Calculated properties

At the r2SCAN+rVV10//rev-vdW-DF2 level, HF adsorbed on Mo(321) (remark: the same calculation in rev-vdW-DF2 missed its lab check on binding energies) shows a harmonic free energy of adsorption at 10 Pa and 200 °C of 0.32 eV, a harmonic free energy of adsorption at 10 Pa and 300 °C of 0.52 eV and a harmonic free energy of adsorption at 10 Pa and 400 °C of 0.72 eV.